monoclinic hafnium dioxide, substitutional Ti impurity at the Hf site adjacent to a vacancy on the O sublattice (TiHf–VO), net charge +2, at the O lattice position having 3 Hf atoms 2.04 to 2.14 Å away | r2SCAN | Bader charge of Hf (one atom 4.4 Å from the defect's centre) 2.65 e | Bader charge of O (one atom 5.2 Å from the defect's centre) -1.33 e